First-principles data

crystal, space group, system, method, remark, result
hexagonal LaAlGe, P-6m2, "C_i[0] defect, 24-atom simulation cell", DFT-r2SCAN, -, density of states within about 0.4 eV of the Fermi level 0.296 states/eV per atom
hexagonal ordered Sc5Sb1.5As1.5, P-62m, "Sc_Sb[0] defect, 32-atom simulation cell", DFT-HSE06, -, density of states within about 0.4 eV of the Fermi level 0.642 states/eV per atom
tetragonal MnFe4Pt2Ni3, P4mm, "Cu_Ni defect (site 3 of 3), 16.7% Cu doping", DFT-PBEsol, -, density of states within about 0.4 eV of the Fermi level 0.888 states/eV per atom; spin polarisation near the Fermi level -33.98 %; net spin moment of the cell 33.42 μB; largest spin moment on one atom 3.288 μB
La2YGaN, P4/mmm, "neutral Y interstitial, 30-atom cell", r2SCAN+SOC, -, density of states within about 0.4 eV of the Fermi level 0.509 states/eV per atom
tetragonal La2Ni2GeSi, P4mm, -, MS2, -, density of states within about 0.4 eV of the Fermi level 0.756 states/eV per atom
Ta4VN5, P-6m2, "neutral O interstitial, 40-atom cell", r2SCAN+D3(BJ), -, density of states within about 0.4 eV of the Fermi level 0.101 states/eV per atom
MgCdIr2Rh2Al2, P-4m2, -, DFT-r2SCAN, doubtful, density of states within about 0.4 eV of the Fermi level 0.320 states/eV per atom
β-CoAl, -, "As_Al defect, 25% As doping", r2SCAN+SOC, -, "density of states within about 0.4 eV of the Fermi level 0.267 states/eV per atom; net spin moment of the cell 2.588 μB; largest spin moment on one atom 0.754 μB; largest orbital moment on one atom, in size 0.018 μB"
monoclinic Fe3RuP4, C2, -, DFT-r2SCAN, -, density of states within about 0.4 eV of the Fermi level 0.547 states/eV per atom; shear modulus (Hill average) 77.74 GPa; Young's modulus (Hill average) 207.8 GPa; highest zone-centre vibration of the computed cell 464.1 cm⁻¹; energy of mixing from RuP and FeP in the Immm structure 28.95 meV/atom; Poisson's ratio (Hill average) 0.337
tetragonal CaZn2GaSi, I-4m2, -, N12, -, density of states within about 0.4 eV of the Fermi level 0.271 states/eV per atom
orthorhombic Ru2CoAl3, Fmmm, "Zn_Al defect (next to 2 Co and 6 Ru), 1-in-12 replacement", optB86b-vdW, -, density of states within about 0.4 eV of the Fermi level 0.758 states/eV per atom
γ2-Mn5Al8, R3m, "Re substituting for Mn (next to 6 Al and 6 Mn), 1 in 10", DFT-r2SCAN, -, density of states within about 0.4 eV of the Fermi level 0.494 states/eV per atom; spin polarisation near the Fermi level -19.30 %; net spin moment of the cell 26.25 μB; largest spin moment on one atom 3.261 μB
rhombohedral Hf4Ti3CN6, R3m, "S_N defect (site 2 of 6), 5.56% S doping", DFT (LDA), -, density of states within about 0.4 eV of the Fermi level 0.350 states/eV per atom
hexagonal Ti5Si3, P6_3/mcm, -, DFT-HSE06, -, density of states within about 0.4 eV of the Fermi level 0.412 states/eV per atom
monoclinic AgCu2AuSn2, C2/c, -, DFT-HSE06, -, density of states within about 0.4 eV of the Fermi level 0.284 states/eV per atom
rhombohedral La8AsSe4S3, R-3m, "Y_La defect (next to 3 S and 3 Se), 1-in-16 replacement", DFT-PBEsol, -, density of states within about 0.4 eV of the Fermi level 0.505 states/eV per atom